When Zn_Al–Cu_i in α-aluminum oxide (charge +1, spin 1/2, about C1 symmetry, nucleus: Cu with 6 O at 1.95 to 2.09 Å, 1 Zn at 2.18 Å and 1 Al at 2.28 Å, part of the defect and with the most spin) is calculated with r2SCAN on HSE06 geometries (remark: transition-metal guests' couplings missed their lab check; the orbital term is left out, and may be large), the axial ⁶³Cu hyperfine coupling b (A∥ = a + 2b) is -245 MHz.